| Crystal | Symmetry | System | Theory | Remark | Result |
|---|---|---|---|---|---|
| InSb-IV | Cmcm | +2.4% uniaxial strain along [100], other dimensions held | DFT (LDA) | - | average DOS within approximately ±0.4 eV of the Fermi level 0.400 states/eV per atom |
| GaCuZr4 | I422 | - | hybrid DFT (HSE06) | - | average DOS within approximately ±0.4 eV of the Fermi level 0.693 states/eV per atom |
| ordered Si0.5Ge0.5 | I213 | - | WC | - | average DOS within approximately ±0.4 eV of the Fermi level 0.188 states/eV per atom |
| CrSe2 | P-3m1 | - | r2SCAN+rVV10 | - | average DOS within approximately ±0.4 eV of the Fermi level 0.517 states/eV per atom; spin polarization P close to the Fermi level 53.01 %; highest Γ-point phonon frequency of the simulation cell 261.0 cm⁻¹; highest spin moment of any atom 2.761 μ_B |
| ordered Al0.25In0.75Se | Pm-3m | - | hybrid DFT (HSE06) | - | average DOS within approximately ±0.4 eV of the Fermi level 0.376 states/eV per atom; highest Γ-point phonon frequency of the simulation cell 156.2 cm⁻¹ |
| Fe3YLa2Si6 | C2/m | +2.25% [100]/[010] shear strain | r2SCAN+SOC | - | average DOS within approximately ±0.4 eV of the Fermi level 0.702 states/eV per atom; strain energy per atom 1.763 meV per atom; shear stress component 1.458 GPa |
| Au4Pt3Ni | R-3m | - | DFT (LDA) | - | average DOS within approximately ±0.4 eV of the Fermi level 0.973 states/eV per atom; spin polarization P close to the Fermi level -21.39 %; highest spin moment of any atom 0.439 μ_B |
| In4SiGeS2Te4 | Amm2 | - | WC | - | average DOS within approximately ±0.4 eV of the Fermi level 0.406 states/eV per atom |
| Sn2Rh2CaSr | Imma | - | AM05 | - | average DOS within approximately ±0.4 eV of the Fermi level 0.707 states/eV per atom |
| BaSrAu4Ag2Zn4 | C2/m | at 3 GPa | vdW-DF-cx | - | average DOS within approximately ±0.4 eV of the Fermi level 0.358 states/eV per atom |
| MoTi5N6 | P-62m | keeping the W5MoN6 lattice | DFT (PBEsol) | - | average DOS within approximately ±0.4 eV of the Fermi level 0.540 states/eV per atom; spin polarization P close to the Fermi level -3.29 %; highest spin moment of any atom 0.506 μ_B |
| paramontroseite VO2 | Pnma | -2% biaxial strain in the (001) plane | optPBE-vdW | - | average DOS within approximately ±0.4 eV of the Fermi level 0.493 states/eV per atom; spin polarization P close to the Fermi level 89.02 %; highest spin moment of any atom 1.023 μ_B; strain energy per atom 5.892 meV per atom; mean biaxial stress (tension positive) -4.289 GPa |
| B20 PtAl | P213 | - | PBEsol+SOC | - | average DOS within approximately ±0.4 eV of the Fermi level 0.230 states/eV per atom |
| CdZn2Fe9 | Cmmm | - | DFT (PBEsol) | doubtful | average DOS within approximately ±0.4 eV of the Fermi level 1.015 states/eV per atom; spin polarization P close to the Fermi level -0.07 %; Hill shear modulus 98.34 GPa; isotropic Young's modulus in the Voigt–Reuss–Hill (VRH) scheme 250.1 GPa; highest Γ-point phonon frequency of the simulation cell 279.5 cm⁻¹; highest spin moment of any atom 1.825 μ_B |
| SnMn4Mg | F-43m | - | r2SCAN+rVV10 | - | average DOS within approximately ±0.4 eV of the Fermi level 1.242 states/eV per atom |
| Rh3Cu6In2Sn | C2/m | - | vdW-DF-cx | - | average DOS within approximately ±0.4 eV of the Fermi level 0.312 states/eV per atom |
| InAg8Au2Sb | C2/m | under 2.5 GPa | r2SCAN+D3(BJ) | doubtful | average DOS within approximately ±0.4 eV of the Fermi level 0.231 states/eV per atom |
| Ni3CoNb2Si4 | C222 | - | PBEsol+SOC | - | average DOS within approximately ±0.4 eV of the Fermi level 0.590 states/eV per atom; highest spin moment of any atom 0.446 μ_B; maximum absolute m_orb over all atomic sites 0.023 μ_B |
| GaAlW2S8 | Cm | - | AM05 | - | average DOS within approximately ±0.4 eV of the Fermi level 0.188 states/eV per atom |
| GeSi5C5Sn | P3m1 | at 20 GPa | MS2 | - | average DOS within approximately ±0.4 eV of the Fermi level 0.111 states/eV per atom |
| BiNiIn2AgSb | C2 | - | DFT (LDA) | - | average DOS within approximately ±0.4 eV of the Fermi level 0.477 states/eV per atom |
| Au9Pt2Ni | C2/m | - | DFT (PBEsol) | - | average DOS within approximately ±0.4 eV of the Fermi level 0.533 states/eV per atom; Hill shear modulus 34.50 GPa; isotropic Young's modulus in the Voigt–Reuss–Hill (VRH) scheme 97.72 GPa; highest Γ-point phonon frequency of the simulation cell 185.0 cm⁻¹; energy relative to the composition-weighted average of PtAu3 and NiAu3 in their R-3m forms 2.206 meV per atom; Voigt-Reuss-Hill Poisson ratio ν_VRH 0.416 |
| AlGd3O | P-4m2 | - | DFT (r2SCAN) | - | average DOS within approximately ±0.4 eV of the Fermi level 0.532 states/eV per atom; highest spin moment of any atom 7.099 μ_B |
| WSi5C6 | P3m1 | - | DFT (LDA) | - | average DOS within approximately ±0.4 eV of the Fermi level 0.184 states/eV per atom |